Simulation summary

r2SCAN gives thallium gallium telluride (TlGaTe2) (I4/mcm, tetragonal) an ion-clamped dielectric constant of 11.74.

r2SCAN gives sodium sulphate-V an ion-clamped dielectric constant of 2.19, a min. optical phonon freq. of 86 1/cm, a highest zone-centre vibrational frequency including the LO shift of 1201 1/cm and a Pekar factor 1/ε_∞ − 1/ε_0 of 0.268.

r2SCAN gives TaTiSmO6 (Pna21, orthorhombic) an ion-clamped dielectric constant of 5.17, a min. optical phonon freq. of 60 1/cm, a highest zone-centre vibrational frequency including the LO shift of 857 1/cm and a negative-permittivity bandwidth in the 770–1250 cm⁻¹ range of 0 1/cm.

r2SCAN predicts that layered perovskite calcium pyroniobate (P21, monoclinic) has an ion-clamped dielectric constant of 4.47, a frequency of the lowest Γ-point optical mode of 60 1/cm, a highest zone-centre vibrational frequency including the LO shift of 888 1/cm, a mean infrared-active phonon frequency of 127 1/cm and an ionic dielectric constant ε_ion of 31.5.

r2SCAN predicts that SnSiF6 (P1, triclinic) has an ion-clamped dielectric constant of 2.45, a frequency of the lowest Γ-point optical mode of 50 1/cm, a highest zone-centre vibrational frequency including the LO shift of 839 1/cm and a mean infrared-active phonon frequency of 58 1/cm.

r2SCAN predicts that SnBeNaF7 (P21/c, monoclinic) has an ion-clamped dielectric constant of 1.73.

r2SCAN predicts that caesium phosphate (Cs3PO4) (Imm2, orthorhombic) has an ion-clamped dielectric constant of 2.71, a frequency of the lowest Γ-point optical mode of 46 1/cm and a highest zone-centre vibrational frequency including the LO shift of 1042 1/cm.

r2SCAN gives ThBi2B2O8 (R-3m, rhombohedral) an ion-clamped dielectric constant of 5.67.

r2SCAN gives lithium aluminum molybdate (LiAlMo2O8) (P2, monoclinic) an ion-clamped dielectric constant of 4.93, a frequency of the lowest Γ-point optical mode of 119 1/cm, a highest zone-centre vibrational frequency including the LO shift of 931 1/cm, a lowest polar phonon frequency of 119 1/cm and a static birefringence Δn(0) of 1.45.

r2SCAN predicts that Mo4O11Br2 (C2, monoclinic) has an ion-clamped dielectric constant of 5.32.

PBEsol gives TiCa2O4 (Pbca, orthorhombic) an ion-clamped dielectric constant of 5.01, a frequency of the lowest Γ-point optical mode of 91 1/cm, a highest zone-centre vibrational frequency including the LO shift of 792 1/cm and a mean infrared-active phonon frequency of 141 1/cm.

r2SCAN predicts that lithium magnesium germanate (Li2MgGeO4) (P2/c, monoclinic) has an ion-clamped dielectric constant of 3.28, a frequency of the lowest Γ-point optical mode of 149 1/cm, a highest zone-centre vibrational frequency including the LO shift of 773 1/cm, a lowest polar phonon frequency of 149 1/cm and a static birefringence Δn(0) of 1.49.